Computed values

At the DFT-HSE06 level, N occupying the oxygen site in underdense a-InGaZnO$_4$ (ρ = 4.75 g cm⁻³) (at an O site originally bonded to In at 2.11 Å, In at 2.14 Å, In at 2.26 Å) (remark: a learned potential made the glass; not checked against measurements, and a related check on crystals missed; a single hole may be bound too weakly; one site in one model) shows a donor level (+/0) below E$_c$ of 1.04 eV, an acceptor level (0/-) below E$_c$ of 0.67 eV, a donor level (+/0) above E$_v$ of 1.72 eV and an acceptor level (0/-) above E$_v$ of 2.09 eV.